First-principles data

| compound | space group | system | functional | remark | result |
|---|---|---|---|---|---|
| rhombohedral ordered KTa$_{0.5}$Nb$_{0.5}$O$_{3}$ | #166 | - | PBE | doubtful | direction-averaged hole mass m$_{h}$ (harmonic mean) 1.409 m_0 |
| trigonal CdNSbSi | #156 | external pressure of 1 GPa | PBE | - | calculated E$_{gap}$ 0.00 eV |
| orthorhombic O$_{5}$RhV$_{2}$ | #63 | - | r2SCAN | - | max. atomic spin moment m$_{s}$ 1.590 μ_B |
| tetragonal InPbSe$_{2}$ | #123 | - | revPBE+D3(BJ) | - | volume 26.6 Å^3/atom |
| CuAu-ordered copper indium diselenide | - | +2% [001] uniaxial strain | PET-OMat-S (machine-learned potential) | - | lowest Γ-point phonon frequency excluding acoustic modes (imaginary reported as negative) 50.67 cm⁻¹ |
| S$_{4}$Sc$_{2}$Zn | - | 2D sheet | PBE+D3(BJ) | - | calculated E$_{gap}$ 0.00 eV |
| monoclinic AlN$_{6}$Sc$_{5}$ | #12 | biaxial ε$_{∥}$ = +2%, (001) plane | SevenNet-0 (machine-learned potential) | - | volume 11.3 Å^3/atom |
| tetragonal GaN$_{6}$Sc$_{4}$Y | #99 | under uniaxial strain of +2% in the [001] direction, other dimensions fixed | PBEsol | - | average nearest-neighbor distance ⟨d$_{NN}$⟩ 2.161 angstrom; minimum distance from N to its nearest neighbors 2.023 angstrom; longest N–neighbour distance in the first coordination sphere 2.585 angstrom |